Crystal; Case; Theory; Remark; Energy change per molecule on reaction of the gas with the uncoated surface (negative if energy is released) [eV]
pristine (010) surface of β-Ga₂O₃; ordered monolayer of the thiol C10H5F17S (R-SH → RS* + H*, R = 1H,1H,2H,2H-perfluorodecyl, H* on a surface anion), 1.46 molecules per nm², 1 per cell; optB88-vdW on rev-vdW-DF2 geometries; "not checked against measurements; the uncoated surface has a lower, rebuilt form"; -3.94
hydroxylated (0001) surface of α-Al₂O₃ with a bridging OH coverage of 15.3 per nm²; ordered monolayer of the aminosilane C15H35NOSi (O-H* + R-SiMe2(NMe2) → O-SiMe2R* + HNMe2, R = 11-hydroxyundecyl), 3.41 molecules per nm², 2 per cell; optB88-vdW on rev-vdW-DF2 geometries; not checked against measurements; -0.72